formula; space group; theory; calculated smallest direct gap [eV]
SnGa2ZnN4; Pmm2; hybrid DFT (HSE06); 1.098